Simulation summary

compound & space group & case & method & result \\
\hline
CoCs2O3 & No. 64 & (010)-oriented surface, outermost layer Cs, subsurface O & r2SCAN+U & energy of filled surface states above the top of the valence band 0.14 eV; directionally averaged tensile surface stress 0.6 N/m \\
cubic Cl3MnRb & - & (100)-oriented surface, outermost layer a half-occupied layer of RbCl, subsurface MnCl2 & r2SCAN+U & energy of filled surface states above the top of the valence band 0.43 eV; unoccupied surface-state position below the conduction band edge 0.19 eV; directionally averaged tensile surface stress 0.3 N/m \\